Simulation summary

Crystal & Symmetry & Case & Functional & Remark & Result \\
\hline
hexagonal CFKMnO$_3$ & P-6c2, #188 & neutral O vacancy (V$_{O}$), cell size N$_{atoms}$ = 42 & hybrid DFT (HSE06) & not the ground state & theoretical largest gap near E$_F$ 3.934 eV; theoretical energy gap between occupied and unoccupied states 3.934 eV; net spin magnetisation per cell 30 Bohr magnetons; largest atomic spin magnetic moment 4.413 Bohr magnetons \\
orthorhombic CoC$_4$N$_2$H$_4$Cl$_2$ & Cmmm, #65 & atomically thin sheet, 1-layer-thick film & r²SCAN+rVV10 & - & IP 5.24 eV \\
orthorhombic Al$_3$As$_4$Ga$_2$Sb & Imm2, #44 & neutral H interstitial defect (H$_{i}$), cell size N$_{atoms}$ = 30 & DFT-PBEsol & - & theoretical largest gap near E$_F$ 0.651 eV; theoretical energy gap between occupied and unoccupied states 0.000 eV \\
Cu8Sn & I4/mmm & - & r²SCAN+D3(BJ) & - & formation enthalpy 0.03 eV per atom \\
Se$_2$V & - & I-for-Se substitution (I$_{Se}$) in a sheet, 7.14% I-doped & DFT (r2SCAN) & - & separation of the outermost nuclei along the surface normal 3.532 Å; average distance from the dopant site to its 3 nearest neighbors 2.803 Å; relative variation of the area per atom 3.032 % \\
rhombohedral Pt$_3$RhSc$_3$ & R-3, #148 & - & PET-MAD-S 1.6 (machine-learned potential) & - & G$_{Hill}$ 19.86 GPa; VRH-averaged elastic modulus E 56.61 GPa; elastic constant C$_{11}$ 158.9 GPa; elastic constant C$_{12}$ 118.5 GPa; elastic constant C$_{13}$ 88.54 GPa; elastic constant C$_{33}$ 233.5 GPa \\
trigonal GaIn$_2$PSb$_2$ & P3m1, #156 & neutral Ga-on-P antisite defect (Ga$_{P}$), cell size N$_{atoms}$ = 24 & r²SCAN+D3(BJ) & doubtful: the moment doesn't fit the electron count, so bands are partly filled on this k-mesh & net spin magnetisation per cell 0.555 Bohr magnetons; largest atomic spin magnetic moment 0.066 Bohr magnetons \\
hexagonal AlB$_8$Nb$_2$Ta & P6/mmm, #191 & - & r²SCAN+rVV10+SOC & - & DOS within ~0.4 eV of E$_F$ 0.239 states/eV per atom \\